Formula, System, Theory, Remark, Result
amorphous Ga-Zn oxide (Ga:Zn = 1:2), "Zn atom (bonded to 4 O at 1.90 to 2.21 Å), defect-free, quenched sample 2", DFT (r2SCAN), such values missed their lab check; a learned potential made the glass, ⁶⁷Zn quadrupole coupling constant (C_Q) 26.8 MHz; quadrupolar asymmetry 0.76
non-crystalline In–Ga–Zn oxide with [In]:[Ga]:[Zn] = 1:2:1, "Zn atom (bonded to 5 O; to 4 O without the defect; 3.62 Å from the defect) at an O vacancy holding one H (charge +1; as H on metal; the missing O was bonded to 1 In, 1 Ga and 1 Zn; nearest metals Ga at 1.8 Å, In at 2.1 Å, Zn at 2.5 Å, Ga at 2.8 Å and Zn at 3.4 Å)", LAK on r²SCAN geometries, such values missed their lab check; a learned potential made the glass, ⁶⁷Zn quadrupole coupling constant (C_Q) -12.2 MHz
non-crystalline In–Ga–Zn oxide with [In]:[Ga]:[Zn] = 1:3:6, "Zn atom (bonded to 4 O; to 3 O without the defect; 3.53 Å from the defect) at an O vacancy holding one H (charge +1; as H on metal; the missing O was bonded to 1 Ga and 3 Zn; nearest metals Zn at 1.7 Å, Zn at 1.9 Å, Zn at 2.2 Å, Ga at 2.9 Å and Zn at 2.9 Å)", HSE06 on r²SCAN geometries, such values missed their lab check; a learned potential made the glass, ⁶⁷Zn quadrupole coupling constant (C_Q) 37.1 MHz
amorphous InGaZnO4 with a low mass density of 5.24 g cm⁻³, "Zn atom (bonded to 4 O; 3.07 Å from the defect) at interstitial H (charge -1; as H on metal; nearest metals Zn at 1.6 Å, Zn at 1.7 Å, Ga at 2.7 Å, Zn at 3.1 Å and In at 3.1 Å)", HSE06 on r²SCAN geometries, such values missed their lab check; a learned potential made the glass; usually not the lowest form at this charge, ⁶⁷Zn quadrupole coupling constant (C_Q) 6.7 MHz